First-principles data

formula & symmetry & functional & result \\
\hline
monoclinic Fe2O15P5 & Pc, #7 & r²SCAN+U & CBM effective mass 14.00 m_e \\
monoclinic IrLi2MgO4 & P2/m, #10 & DFT-r2SCAN & first-neighbor distance r(Ir–O) 2.02 Å; first-neighbor distance r(Li–O) 2.06 Å; first-neighbor distance r(Mg–O) 2.06 Å \\
ScMgIr4Ga2 & P4/mmm & DFT-r2SCAN & bulk modulus B 211 GPa \\
orthorhombic EuPdTl2 & Cmcm, #63 & DFT-r2SCAN & local magnetic moment on Eu 6.85 Bohr magnetons \\
trigonal BiGaO6Sb & P-31c, #163 & DFT-r2SCAN & real permittivity ε′ at 633 nm 4.1; optical dielectric constant (imaginary part, 633 nm) 2.5 \\
monoclinic I6NiPd2 & C2/m, #12 & r²SCAN+U+rVV10 & density of states at the Fermi level with spin-orbit coupling 0.11 per eV per atom \\
Mo2Co3Rh3 & Pm & DFT-r2SCAN & molybdenum 4d occupation number per atom 5.2; Mo 4d-band center vs. E_F (occupied states) -3.25 eV; cobalt 3d occupation number per atom 7.7; Co 3d-band center vs. E_F (occupied states) -2.45 eV; rhodium 4d occupation number per atom 8.2; Rh 4d-band center vs. E_F (occupied states) -3.41 eV \\
SrNiSi & Pnma & DFT-r2SCAN & visible light transmission (VLT) through a 10 nm film 43 %; width of the hyperbolic frequency range 0.00 eV; absorptive part ε_2 of the interband dielectric function averaged from 800 to 2500 nm 33 \\